{"formula": "Li3Ga", "sg": "Fm-3m", "case": "at 3 GPa", "xc": "PBEsol", "lowest optical phonon at the zone centre (negative if imaginary) [cm⁻¹]": 238.0}
{"formula": "zirconium sulfide Zr3S2", "sg": "I4/mmm, no. 139", "xc": "r2SCAN+D3(BJ)", "lattice constant a [Å]": 3.551, "lattice constant c [Å]": 15.14, "density [g/cm³]": 5.875, "mean distance to the nearest neighbour [Å]": 2.630, "mean distance from S to its 5 nearest neighbours [Å]": 2.630}
{"formula": "MgY2HfO6", "sg": "R-3", "xc": "LDA", "remark": "without LO-TO splitting", "highest zone-center phonon frequency [cm⁻¹]": 711}
{"formula": "sodium gallium sulfide NaGaS2", "sg": "I4/mcm, no. 140", "xc": "HSE06", "bulk modulus [GPa]": 33}
{"formula": "LiIrSe2", "sg": "R-3m", "case": "+1.5% biaxial strain in the (11-20) plane", "xc": "r2SCAN", "volume [Å³ per atom]": 19.0}
{"formula": "TlNO3", "sg": "R3m, no. 160", "case": "cell parameters taken from KNO3", "xc": "PBEsol", "mean distance to the nearest neighbour [Å]": 1.573, "mean distance from the Tl site to its 9 nearest neighbours [Å]": 2.848}
{"formula": "BaSrCdB2O6", "sg": "Cm, no. 8", "xc": "HSE06", "volume [Å³ per atom]": 13.1}
{"formula": "ordered In2Se2.5S0.5", "sg": "Cm, no. 8", "case": "under uniaxial strain of -1.2% in the [010] direction", "xc": "r2SCAN+D3(BJ)", "remark": "without LO-TO splitting", "highest zone-center phonon frequency [cm⁻¹]": 294}
{"formula": "potassium sodium arsenide KNa2As", "sg": "Pmmn, no. 59", "xc": "r2SCAN", "mean electron effective mass [electron masses]": 0.12}
{"formula": "BeZnSnPbSb4", "sg": "I-4, no. 82", "xc": "r2SCAN", "density [g/cm³]": 6.050, "mean distance to the nearest neighbour [Å]": 2.591, "lattice constant a [Å]": 6.232, "lattice constant c [Å]": 12.54, "mean distance from the Sb site to its 4 nearest neighbours [Å]": 2.716}
{"formula": "calcium magnesium oxide Ca2MgO3", "sg": "P-3m1, no. 164", "xc": "G0W0+BSE", "binding energy of the lowest direct exciton [eV]": 0.869, "refractive index at 589 nm with excitons": 1.870}
{"formula": "potassium magnesium thallium fluoride KMgTlF4", "sg": "I4mm, no. 107", "xc": "SevenNet-l3i5 (machine-learned potential)", "shear modulus (Hill average) [GPa]": 18.62, "Young's modulus (Hill average) [GPa]": 48.09, "elastic constant C11 [GPa]": 78.74, "elastic constant C12 [GPa]": 25.69, "elastic constant C13 [GPa]": 22.18, "elastic constant C33 [GPa]": 54.49}